Q: What does PBE+D3(BJ) give for NbSnSe2Te2 (No. 10) (-1.5% equibiaxial strain in (001))?
A: The longest Te bond length in the first coordination shell is 2.978 Å and the strain component in the direction normal to (001) is 0.796 %.

Task: estimate the DFT-r2SCAN result for KBiNb2O6 (Pmm2).
Answer: average DOS within approximately ±0.2 eV of the Fermi level 0.358 states/eV per atom

Q: What does PET-OMat-S (machine-learned potential) give for LiMgBi (No. 129)?
A: The formation energy is -0.4 eV/atom.

Task: estimate the DFT-PBEsol result for TaSiC2 (No. 186).
Answer: average DOS within approximately ±0.2 eV of the Fermi level 0.356 states/eV per atom

Q: What does GFN1-xTB (tight binding) give for rutile titanium dioxide (No. 136) (biaxially strained by +1% in the (001) plane, cell otherwise fixed)?
A: The strain energy is 1.651 meV per atom and the mean in-plane normal stress in the tension-positive convention is 2.806 GPa.

Q: What does PBE+D3(BJ) give for tetragonal Bi2Pd?
A: The average DOS within approximately ±0.2 eV of the Fermi level is 0.395 states/eV per atom and the avg. Fermi velocity vF is 9.041 10⁵ m/s.

Task: estimate the SevenNet-0 (machine-learned potential) result for osbornite (titanium nitride).
Answer: polycrystalline longitudinal sound velocity 9.566 km/s, transverse sound velocity vt of the polycrystalline aggregate 5.198 km/s and Debye temperature derived from elastic moduli 811.9 K
Experiment gives it a longitudinal speed of sound of 9.4 km/s (Brillouin scattering), a transverse speed of sound of 5.72 km/s (Brillouin scattering) and a Debye temperature of 636 K (B1, calorimetric, computed per mole of metal atoms only, low-temperature specific heat).

Q: What does DFT (LDA) give for ThPt2Si2 (No. 139) (-3.6% equibiaxial strain in (100))?
A: The average DOS within approximately ±0.2 eV of the Fermi level is 0.441 states/eV per atom, the strain energy is 48.24 meV per atom and the mean in-plane normal stress in the tension-positive convention is -12.88 GPa.